| formula | case | method | remark | average interatomic distance in the bonds that stretch [Å] |
|---|---|---|---|---|
| (001) face of silicon (2×1 structure, rest of the surface covered with H) | band of the Si-B stretch of BH2 bonded to two Si (one mode per cell) at the reacting site after the step BH3(g) → BH2* + H* (at neighbouring atoms of two dimers in one row (bare Si and bare Si)), cell covering 2.4 square nanometres | PBEsol | the product may have lower forms | 1.917 |